Task: estimate the DFT (PBEsol) result for Si substituting for As (next to 1 Ca, 3 Y and 2 Zr) in CaY2ZrAs4 (P2/m) (1 in 16).
Answer: near-Fermi-level density of states (DOS, window half-width ≈ 0.4 eV) 0.255 states/eV per atom

Q: What does SevenNet-l3i5+D3(BJ) (machine-learned potential) give for nitrogen substituting for oxygen (N_{O}) (3-fold site) in La₂PbSnO₆ (R3) (1-in-24 replacement)?
A: The ΔE_sub is 4.1 eV.

Q: What does DFT (PBEsol) give for the (1 1 0) Ti₄VGa₅ surface (P4/mmm) (5.8 Å thick)?
A: The WF is 4.2 eV.

Q: What does hybrid DFT (HSE06) give for a (110) film of Hf₂Au₃Cu (ca. 7 Å thick, outermost gold exchanged for palladium)?
A: The near-Fermi-level density of states (DOS, window half-width ≈ 0.2 eV) is 0.462 states/eV per atom.